{"formula": "Gd3Ga5O12 garnet", "xc": "B3LYP", "C33 [GPa]": 268, "C44 [GPa]": 89.1, "C66 [GPa]": 89.1, "measured": "C44 = 90.3 GPa (garnet, single crystal, 293 K)"}
{"formula": "tetragonal CsPb2Br5", "xc": "r2SCAN meta-GGA", "C33 [GPa]": 15.2, "C44 [GPa]": 8.6, "C66 [GPa]": 15.5}